DFT results

When Ni on Al's site in α-Al2O3 in R-3c is calculated with DFT-HSE06 (remark: this charge state isn't settled), the distance from the Ni atom to its nearest neighbour, O (charge +1) is 1.87 Å, the displacement of the Ni atom from the lattice site (charge +1) is 0.11 Å, the distance from the Ni atom to its nearest neighbour, O (charge 0) is 1.88 Å and the displacement of the Ni atom from the lattice site (charge 0) is 0.05 Å.